Calculated properties

Calculations on Ga2InAsSb2 (I-4m2) with PET-MAD-S 1.6 (machine-learned potential) yield a ΔEf of 0.08 eV/atom.